{"formula": "RuF3 adsorbed on the Al/Ru-terminated RuAl(110) surface", "xc": "r²SCAN+rVV10//rev-vdW-DF2", "remark": "the same calculation in rev-vdW-DF2 missed its lab check on binding energies; the slab's lower magnetic state isn't used", "harmonic ΔG_ads at 200 °C, 10 Pa [eV]": -3.70, "harmonic ΔG_ads at 300 °C, 10 Pa [eV]": -3.39, "harmonic ΔG_ads at 400 °C, 10 Pa [eV]": -3.09}